Simulation summary

| formula | symmetry | case | theory | remark | result |
|---|---|---|---|---|---|
| ZnAgPS$_{4}$ | Pna2$_{1}$ | self-trapped electron polaron | r2SCAN meta-GGA | - | trapping energy 0.32 eV; level below conduction band 1.32 eV; distortion energy 1.00 eV |
| BaBi2B4O10 | P21/c | interstitial H | HSE06 hybrid DFT | - | transition level above valence band (+1/-1) 3.19 eV; transition level below conduction band (+1/-1) 1.51 eV |
| wurtzite GaN | P63mc | Li on Ga's site next to interstitial F | HSE06 hybrid DFT | Li_Ga–F_i(+1) can rearrange into a lower defect; Li_Ga–F_i can rearrange into a lower defect; another spin is within 0.1 eV | net spin moment (charge +1) 0 μB |
| AgLa$_{3}$SiSe$_{7}$ | P6$_{3}$ | Al on the Si site, growth conditions giving the lowest defect formation energy | r2SCAN with HSE06 band edges | further charges may be stable | formation energy with Fermi level in mid gap -0.36 eV |
| Cd3Zn2TeSe4 | Imm2 | (152) surface, ending in Cd2Se over CdZn2TeSe3, from the bulk band edges | r2SCAN+rVV10 | - | ionization energy 5.35 eV |
| NbTa$_{2}$O$_{7}$F(120) surface | Cmmm | O-terminated, with TaO beneath, from the bulk band edges | HSE06 hybrid DFT | - | electron affinity 4.48 eV |
| Ag2Mo2O7 | P-1 | neutral Ag vacancy, site 2i at 0.21 0.21 0.23, Ag-rich | r2SCAN meta-GGA | - | defect formation energy 1.20 eV |
| CaN2F2 | C2/m | (001) surface, ending in N over N, from the bulk band edges | r2SCAN+rVV10 | - | ionization energy 9.19 eV |
| tetragonal lanthanum vanadate(101) surface | - | La-terminated, with 2 O beneath, from the bulk band edges | r2SCAN meta-GGA | - | electron affinity 2.11 eV |
| sulvanite-type copper vanadium selenide | - | F on the Se site | r2SCAN with HSE06 band edges | - | unpaired electrons (charge +1) 0.00; unpaired electrons (charge 0) 1; unpaired electrons (charge -1) 2 |
| C$_{8}$H$_{14}$N$_{2}$O$_{9}$Sr(100) surface | C2/c | terminated by half a layer of SrO, with H beneath | r2SCAN+rVV10 | - | tensile surface stress averaged over directions 0.3 N/m |
| monoclinic Dy2O3 | C2/m | O vacancy, site 4i at 0.03 0 0.66 | r2SCAN with HSE06 band edges | 4f levels left out | transition level above valence band (-1/-2) 5.37 eV; transition level below conduction band (-1/-2) 0.19 eV |